Computed values

crystal; case; functional; remark; oxygen-17 quadrupolar coupling C_Q [MHz]; quadrupole asymmetry parameter η
a-InGaZnO₄ cooled at a rate of 270 × 10¹² K/s; "O atom (neighbours Ga at 1.86 Å (which has 4 O), Ga at 1.99 Å (5 O), Zn at 2.04 Å (4 O), Zn at 2.47 Å (4 O); 2.45 Å from the defect) at an O vacancy holding one H (charge +1; as H on metal; the missing O was bonded to 1 Ga and 3 Zn; nearest metals Ga at 1.8 Å, Zn at 2.1 Å, Zn at 2.3 Å, Zn at 2.8 Å and Zn at 2.9 Å)"; HSE06 on r²SCAN geometries; "such values missed their lab check; a learned potential made the glass"; -3.38; 0.75